First-principles data

## IrPb (space group P6₃/mmc)
r²SCAN results
density: 15.78 g/cm³
formation energy ΔEcp relative to the most competing phases: 192 meV atom⁻¹
cohesion energy: 4.78 eV per atom
electronic DOS g(EF): 0.43 per eV per atom

## TiCl3 (space group C2/c)
r²SCAN+U results
maximum local moment m_max: 0.85 Bohr magnetons
magnetization: 0.13 T
energy of the lowest non-ferromagnetic order relative to the ferromagnetic state: 4 meV per magnetic atom

## Ca₂Cd₂P₂Te (space group R-3m)
HSE results
calculated minimum vertical gap between the valence and conduction bands: 1.81 eV
calculated fundamental gap including spin–orbit effects: 1.64 eV

## WOs2Si2 (space group P-3m1)
r²SCAN results
cell volume per atom: 15.4 Å3/atom

## MnRhTe (space group F-43m)
r²SCAN results
total magnetic moment per atom: 1.37 Bohr magnetons per atom

## Sc2IrO6 (space group P42/mnm)
r²SCAN results
cell volume per atom: 11.7 Å3/atom

## Al₂BaGeSi (space group I4mm)
r²SCAN results
formation energy: -0.42 eV per atom

## FeGaS₃ (space group Cmc2₁), transition: Néel
r²SCAN+rVV10 fit to orders, mean field results
mean-field Néel temperature T_N from energy mapping: 2431 K

## As₃Cr₅ (space group Pnma), compare: mixture
LDA results
volume V calculated within the local density approximation (LDA): 12.44 Å3/atom
E_form calculated within the LDA: -0.064 eV per atom
maximum atomic moment m_max within the LDA: 1.10 Bohr magnetons

## M'-lutetium orthotantalate
r²SCAN results
total magnetic moment per atom: 0.00 Bohr magnetons per atom

## FeMnPd₂ (space group I4/mmm)
r²SCAN results
maximum local moment m_max: 4.09 Bohr magnetons
magnetization: 0.00 T
absolute spin polarisation at the Fermi level: 0.0 %
energy of the lowest non-ferromagnetic order relative to the ferromagnetic state: -72 meV per magnetic atom

## lead bromide chloride (space group Pnma)
GLLB-SC results
calculated difference between the direct and fundamental band gaps (GLLB-SC): 0.18 eV

## La2CSe (space group R-3m)
GGA-PBE results
density: 6.17 g/cm³
formation energy ΔEcp relative to the most competing phases: 75 meV atom⁻¹
cohesion energy: 5.73 eV per atom
electronic DOS g(EF): 0.12 per eV per atom

## CuRhSe₃Te (space group Pm)
r²SCAN results
density: 7.09 g/cm³
formation energy ΔEcp relative to the most competing phases: 38 meV atom⁻¹
cohesion energy: 3.49 eV per atom
electronic DOS g(EF): 0.27 per eV per atom

## ordered Rb₀.₇₅K₁.₂₅Be₂O₃ (space group Pm), compare: mixture
RPBE results
GGA-RPBE atomic volume: 16.48 Å3/atom
RPBE enthalpy of formation ΔHf at 0 K: -1.970 eV per atom

## BaCuSb (space group P6₃/mmc)
r²SCAN results
density: 6.11 g/cm³
formation energy ΔEcp relative to the most competing phases: -19 meV atom⁻¹
cohesion energy: 3.67 eV per atom
electronic DOS g(EF): 0.05 per eV per atom

## YMnFe4S4 (space group P2/m)
r²SCAN results
density: 5.18 g/cm³
formation energy ΔEcp relative to the most competing phases: 311 meV atom⁻¹
cohesion energy: 4.46 eV per atom
electronic DOS g(EF): 0.43 per eV per atom

## Au₂Lu₃O₆Rb (space group R-3m)
HSE results
formation energy: -2.44 eV per atom

## UB (space group Cmcm)
r²SCAN results
K0: 196 GPa

## La10Tl3I4 (space group P31m)
r²SCAN results
calculated VBM–CBM gap: 0.00 eV

## La2NiCoO6 (space group R-3)
r²SCAN results
density: 7.19 g/cm³
formation energy ΔEcp relative to the most competing phases: -13 meV atom⁻¹
cohesion energy: 5.96 eV per atom

## F₆LiV₂ (space group P-31c)
r²SCAN results
total magnetic moment per atom: 0.56 Bohr magnetons per atom

## La₂MgSn₂ (space group P4/mbm)
r²SCAN results
calculated VBM–CBM gap: 0.00 eV

## Fe₂Si₃ (space group P-4c2)
r²SCAN results
total magnetic moment per atom: 0.00 Bohr magnetons per atom